When the (010) surface of BiSbTe4 [C2/m] (4.6 Å film) is calculated with r²SCAN, the ionisation energy is 4.09 eV.